Calculated properties

Compound	Symmetry	Case	Method	Remark	Substitutional energy [eV]
Ba2YPdO6	Fm-3m	La substituting for Y, 1 in 4	MS-B86bl	doubtful: it includes the strain energy of another functional's geometry	0.8
Mg5RhAg	P4/mmm	Ru(Rh) defect, 1 in 4	PBEsol	-	1.4
Tl3TiOF5	P1	Zr(Ti) defect, 1 in 4	SevenNet-0 (machine-learned potential)	-	-0.7
manganese aluminum (MnAl)	P4/mmm	Hg(Al) defect, 1 in 16	r2SCAN	doubtful: it includes the strain energy of another functional's geometry	1.7
tetradymite-type Sb2SeTe2	-	Ge(Te) defect, 1 in 14	PET-OMAD-S+D3(BJ) (machine-learned potential)	-	0.8
TaMo8	I4/mmm	W substituting for Mo (next to 6 Mo and 2 Ta), 1 in 24	optB88-vdW	doubtful: it includes the strain energy of another functional's geometry	0.0
NaBi2	Fd-3m	Ge(Bi) defect, 1 in 16	PBEsol	doubtful	0.6
Cs2Ge3Te5	C2/m	Sr(Cs) defect, 1 in 6	PET-MAD-S 1.6 (machine-learned potential)	-	-0.8
nickel (Ni)	-	Rh(Ni) defect, 1 in 27	PBEsol	-	0.2
Rb2MnF5	P4/mmm	Co substituting for Mn, 1 in 4	r2SCAN	doubtful: the run may have ended in a false, metastable or unconverged electronic or spin state	2.9
YCo2AlC	Cmcm	Rh(Co) defect, 1 in 12	optB88-vdW	doubtful: it includes the strain energy of another functional's geometry	-0.5
SrMnNiAs2	I-4m2	Co(Mn) defect, 1 in 5	r2SCAN	-	0.8